Formula, Symmetry, System, Theory, Remark, Formation energy from the elements [eV atom⁻¹]
FrAsSe₃, "P2₁, No. 4", -, PET-MAD-S 1.6 (machine-learned potential), -, -0.6
BaCuBiTe₃, "P2₁/m, No. 11", -, WC, doubtful: it includes the strain energy of another functional's geometry, -0.7
Sc₄RhInGa₂, "R3̄m, No. 166", -, PBEsol, -, -0.7
Cs₂HgClBr₃, "Immm, No. 71", -, PBEsol+D3(BJ), doubtful: it includes the strain energy of another functional's geometry, -1.5
ZrTaTiWC4, Cm, -, HSE06, -, -0.7
CaSn2S5, Pmmn, -, PET-OMat-S+D3(BJ) (machine-learned potential), -, -0.9
Sc₆WSb₂, "P6̄2m, No. 189", -, optB86b-vdW, doubtful: it includes the strain energy of another functional's geometry, -0.5
Sn₂Ge₂Si₉C, "Cm, No. 8", -, r2SCAN, -, 0.2
Ta₂Te₃, "C2/m, No. 12", -, r2SCAN+D3(BJ), -, -0.4
IrNi3Se8, P-3m1, "sheet, 1 layer", MS-PBEl, doubtful: it includes the strain energy of another functional's geometry, -0.2
Y2PdCuAl4, Amm2, -, optPBE-vdW, doubtful: it includes the strain energy of another functional's geometry, -0.7
Hf₂NbVN₄, "Cm, No. 8", -, SevenNet-l3i5 (machine-learned potential), -, -1.4